When the reaction O-H* + HfCl4 → O-HfCl3* + HCl at a full inhibitor layer of (dimethylamino)trimethylsilane (bound by SiMe3(NMe2) + H* → SiC3H9* + C2H7N; 3.4 per nm²), less one molecule per cell, on Si(100)-2×1 fully covered by H–Si–Si–OH dimers with the same orientation along the row (1.18 nm² cell, gas at 10 Pa) is calculated with transition-state theory on rev-vdW-DF2//r²SCAN+rVV10 (remark: not checked against measurements; from a constrained structure, not a true saddle; with estimated vibrations), the log10 of the net rate per site in s⁻¹, ignoring competing reactions (150 °C) is -2.7, the log10 of the net rate per site in s⁻¹, ignoring competing reactions (250 °C) is -2.4 and the log10 of the net rate per site in s⁻¹, ignoring competing reactions (350 °C) is -2.2.
When the reaction Mo(CO)6 → Mo(CO)5* + CO on Cl-terminated monoclinic HfO2(-111) (2.3 terminal and 6.9 bridging Cl nm⁻²) (1.31 nm² cell, gas at 10 Pa) is calculated with transition-state theory on optB88-vdW//r²SCAN+rVV10 (remark: r2SCAN+rVV10 missed its lab check on sticking probabilities; includes the strain of a crowded layer), the log10 of the net rate per site in s⁻¹, ignoring competing reactions (150 °C) is -9.7, the log10 of the net rate per site in s⁻¹, ignoring competing reactions (250 °C) is -7.7, the log10 of the net rate per site in s⁻¹, ignoring competing reactions (350 °C) is -6.2 and the log10 of the net rate per site in s⁻¹, ignoring competing reactions (450 °C) is -5.2.
When the reaction Ru(EtCp)(NC4H4) → Ru(EtCp)* + NC4H4* (Ru(EtCp)(NC4H4) = (ethylcyclopentadienyl)(pyrrolyl)ruthenium) at a full inhibitor layer of acetic acid (bound by AcOH → C2H3O2* + ½ H2; 5.6 per nm²) on pristine TiN(100) (1.78 nm² cell, gas at 10 Pa) is calculated with transition-state theory on optB88-vdW//r²SCAN+rVV10 (remark: not checked against measurements; a surface atom is drawn up, over an unknown barrier; from a constrained structure, not a true saddle; its electronic state is in doubt; the final products' energy is unknown; the inhibitors move aside, over an unknown barrier; with estimated vibrations), the log10 of the net rate per site in s⁻¹, ignoring competing reactions (150 °C) is -62.6, the log10 of the net rate per site in s⁻¹, ignoring competing reactions (250 °C) is -50.9 and the log10 of the net rate per site in s⁻¹, ignoring competing reactions (350 °C) is -42.9.
We ran transition-state theory on optB88-vdW//r²SCAN+rVV10 on the reaction N-H* + Hf(MeCp)2Me(OMe) → N-Hf(MeCp)2Me* + MeOH (Hf(MeCp)2Me(OMe) = methoxo(methyl)bis(methylcyclopentadienyl)hafnium) on amorphous Si3N4 with F and NH surface densities of 4.3 and 4.3 nm⁻², respectively (1.16 nm² cell, gas at 10 Pa) (remark: r2SCAN+rVV10 missed its lab check on sticking probabilities; its edge-sharing tetrahedra may be unusually reactive; one patch of a glass that a learned potential made; the slab has a lower form; with estimated vibrations) and found that its log10 of the net rate per site in s⁻¹, ignoring competing reactions (150 °C) is -3.7, its log10 of the net rate per site in s⁻¹, ignoring competing reactions (250 °C) is -3.8, its log10 of the net rate per site in s⁻¹, ignoring competing reactions (350 °C) is -3.7 and its log10 of the net rate per site in s⁻¹, ignoring competing reactions (450 °C) is -3.7.
We ran transition-state theory on optB88-vdW//r²SCAN+rVV10 on the reaction O-[C5H13O2Si]* + MoCl5 → O-MoCl4* + [C5H13O2Si]Cl at a full inhibitor layer of trimethoxy(propyl)silane (bound by Si(nPr)(OMe)3 + H* → SiC5H13O2* + CH4O; 2.0 per nm²), less one molecule per cell, on amorphous WO3 with 4.1 OH per nm² (a model of tungsten's native oxide) (1.46 nm² cell, gas at 10 Pa) (remark: not checked against measurements; an unconfirmed saddle; one patch of a glass that a learned potential made; the separated products may be too high; with estimated vibrations) and found that its log10 of the net rate per site in s⁻¹, ignoring competing reactions (250 °C) is -4.9, its log10 of the net rate per site in s⁻¹, ignoring competing reactions (400 °C) is -3.9 and its log10 of the net rate per site in s⁻¹, ignoring competing reactions (550 °C) is -3.2.
When the reaction [CH3S]* + Ru(tmm)(CO)3 → [CH3S]Ru(tmm)(CO)2* + CO (Ru(tmm)(CO)3 = tricarbonyl(trimethylenemethane)ruthenium) at a full inhibitor layer of methanethiol (bound by MeSH → CH3S* + ½ H2; 6.1 per nm²) on bare Cu(111) (1.48 nm² cell, gas at 10 Pa) is calculated with transition-state theory on rev-vdW-DF2//r²SCAN+rVV10 (remark: not checked against measurements; an unconfirmed saddle; with estimated vibrations), the log10 of the net rate per site in s⁻¹, ignoring competing reactions (150 °C) is -20.3, the log10 of the net rate per site in s⁻¹, ignoring competing reactions (250 °C) is -16.6 and the log10 of the net rate per site in s⁻¹, ignoring competing reactions (350 °C) is -14.1.
When the reaction C2H5S2* → C2H5S* + S* at a full inhibitor layer of 1,2-ethanedithiol (bound by ethanedithiol → C2H5S2* + ½ H2; 3.4 per nm²) on clean W(110) (1.48 nm² cell) is calculated with transition-state theory on optB88-vdW//r²SCAN+rVV10 (remark: r2SCAN+rVV10 missed its lab check on layers' densities and losses; faster ways of decomposing weren't searched; the product can fall back, so it assumes a further step that takes 1 s; the products may lie far above their lowest places; with estimated vibrations), the log10 of the net rate per site in s⁻¹, ignoring competing reactions (150 °C) is 9.0, the log10 of the net rate per site in s⁻¹, ignoring competing reactions (250 °C) is 7.2, the log10 of the net rate per site in s⁻¹, ignoring competing reactions (350 °C) is 6.0 and the log10 of the net rate per site in s⁻¹, ignoring competing reactions (450 °C) is 5.1.
When the reaction C2H3O2* + H2 → AcOH + H* at a full inhibitor layer of acetic acid (bound by AcOH + OH* → C2H3O2* + H2O; 4.1 per nm²) on a-MoO3 surface (4.1 OH nm⁻²) representing the native oxide of molybdenum (1.46 nm² cell, gas at 10 Pa) is calculated with transition-state theory on r²SCAN+rVV10 (remark: this method missed its lab check on layers' densities and losses; an upper limit; from a constrained structure, not a true saddle; one patch of a glass that a learned potential made; the loss may only thin the layer; the reference surface relaxed to a lower form; with estimated vibrations), the log10 of the net rate per site in s⁻¹, ignoring competing reactions (150 °C) is -12.1, the log10 of the net rate per site in s⁻¹, ignoring competing reactions (250 °C) is -9.0, the log10 of the net rate per site in s⁻¹, ignoring competing reactions (350 °C) is -6.9 and the log10 of the net rate per site in s⁻¹, ignoring competing reactions (450 °C) is -5.4.